Crystal & Symmetry & Case & Theory & Third- to second-order force ratio F$_{3}$/F$_{2}$ in percent at classical thermal displacements & 4ph percentage of the scattering rate of heat-carrying modes & Coherences' conductivity κ$_{C}$ as a percentage of total lattice thermal conductivity \\
\hline
CuZnW2O8 & P1 & at 300 K & r2SCAN & 15 & 9 & 8 \\